Computed values

| compound | space group | case | method | remark | result |
|---|---|---|---|---|---|
| gallium phosphide | #166 | -1.5% biaxial strain in the (0001) plane | DFT (LDA) | - | ΔE vs. the undeformed cell 5.798 meV atom⁻¹; mean in-plane stress (negative in compression) -3.131 GPa |
| C2SiTi | #156 | - | DFT-PBE | doubtful | hole effective mass (harmonic mean over directions) 1.922 m_0 |